Calculations on Mg₅SSeTe₃ (space group R3m, #160) (-1.6% uniaxial deformation along [0001]) with PBEsol yield a static dielectric constant of 7.9.

With rVV10, we obtain for SnTe (space group Pnma, #62) (at a pressure of 3 GPa) a lowest optical phonon at the zone centre (negative if imaginary) of 21.43 cm⁻¹.

Calculations on Hf3Zr2SSe9 (space group P3m1) with LDA yield a formation energy of -1.37 eV per atom.

Calculations on GaTaO₄ (space group I4₁md, #109) with PET-OMAD-S (machine-learned potential) yield a bulk modulus of 213 GPa.

With r²SCAN, we obtain for A15 V₃Ir (space group Pm-3n, #223) (+2.25% shear, axes [001] and [110]) a lowest optical phonon at the zone centre (negative if imaginary) of 136.9 cm⁻¹.

Calculations on YAgTe₂ (space group P-42₁m, #113) with DD-r2SCANH yield a theoretical band gap of 1.65 eV.

With r2SCANh, we obtain for YAgSSe (space group Cmm2, #35) (+2.25% uniaxial deformation along [010]) a theoretical smallest direct gap of 1.865 eV.

With MS-PBEl, we obtain for Y₂AgGa (space group Amm2, #38) a volume of 24.4 Å³ per atom.

With r²SCAN, we obtain for TiSnO₄ (space group Cmmm, #65) a lattice constant a of 6.618 Å, a lattice constant b of 6.643 Å, a lattice constant c of 3.071 Å, a density of 5.670 g/cm³, a mean distance to the nearest neighbour of 1.981 Å and a mean distance from Ti to its 6 nearest neighbours of 1.972 Å.

Calculations on V3WSi2 (space group Fmm2) with LDA yield a density of states within about 0.2 eV of the Fermi level of 1.050 states/eV per atom.

Calculations on Sc₂SnSe₄ (space group Fd-3m, #227) (at the lattice parameters of Sc₂GeSe₄) with HSE06 yield a theoretical band gap of 0.89 eV.

Calculations on MgCd₃Te₄ (space group R3m, #160) with r²SCAN yield a lowest optical phonon at the zone centre (negative if imaginary) of 24.33 cm⁻¹, a mean electronic relative permittivity of 6.757 and a long-wavelength refractive index (mean over directions) of 2.599.